Simulation summary

Within r²SCAN, hexagonal Hf2Te (P63/mmc, no. 194) (face: (0 0 1)) (remark: with most of the surface rearranged) is found to have a proportion of the equilibrium crystal habit covered by {0001} faces of 23 %.